DFT results

Zr3Ta3SiAs2 in P-62m | hybrid DFT (HSE06) | theoretical band gap 0.00 eV
ZrAgPdAl in I-4m2, in the ZrRhPdAl lattice | DFT (r2SCAN) | theoretical band gap 0.00 eV
Al7PAs5Sb in R3m, on the lattice of Ga7PAs5Sb | r2SCAN+D3(BJ) | theoretical band gap 0.71 eV
HfNbTiN3 in P312 | DFT (LDA) | theoretical band gap 0.00 eV
SbAsTe3 in C2/m | r2SCAN+D3(BJ) | theoretical band gap 0.27 eV
Al3PSb2 in Imm2, +4.5% (001) biaxial strain, out-of-plane dimension fixed | hybrid DFT (HSE06) | theoretical band gap 1.46 eV
zinc-blende Si0.5Ge0.5, 1.5 GPa | AM05 | theoretical band gap 0.50 eV; vs measured: Si0.5Ge0.5 (alloy, amorphous): optical gap 1.43 eV (film, hydrogenated a-Si,Ge:H, about 50 at.% Ge, magnetron sputtered, Tauc plot)
LiMgBN2 in I-4m2 | rSCAN | theoretical band gap 2.98 eV
BeCN2 in I-4m2, under biaxial strain of +3% in the (001) plane | DD-r2SCANH | theoretical band gap 6.42 eV
Zr2Hf2CoIrSi4 in C222 | HSE12s | theoretical band gap 0.00 eV
rutile SnO2, under biaxial strain of +3.6% in the (110) plane | hybrid DFT (HSE06) | theoretical band gap 2.09 eV; vs measured: unstrained SnO2 (rutile, P42/mnm): band gap 3.7 eV (0 K)
Si4GeSn3 in Cm, -2% uniaxial strain along [100] | DFT (PBEsol) | theoretical band gap 0.00 eV